Simulation summary

When YbPO₄ (space group I4₁/amd) is calculated with MS2 (remark: in its own antiferromagnetic order), the magnetization M is 0.00 μB per atom.
When Cu2NiSn (space group Fm-3m) is calculated with r2SCAN+rVV10, the magnetization M is 0.00 μB per atom.
When spinel CoCr2O4 (space group Fd-3m) is calculated with revPBE, the magnetization M is 0.43 μB per atom. Experimentally, it has a saturation moment per atom of 0.0257 μB (spinel, 0 K).
When thortveitite-type Mn₂P₂O₇ is calculated with r2SCANh (remark: in its own antiferromagnetic order), the magnetization M is 0.00 μB per atom.
When NaYbP₂S₆ (space group P1̄) is calculated with SCAN (remark: in its own antiferromagnetic order), the magnetization M is 0.00 μB per atom.
When BaFeF₄ (space group Cmc2₁) is calculated with r2SCAN+D4 (remark: in its own antiferromagnetic order), the magnetization M is 0.00 μB per atom.
We ran DFT (PBEsol) on NbSe3 (space group P21/m) and found that its magnetization M is 0.00 μB per atom.
When Cr₂(SO₄)₃ (space group R3̄) is calculated with RPBE (remark: in its own antiferromagnetic order), the magnetization M is 0.00 μB per atom.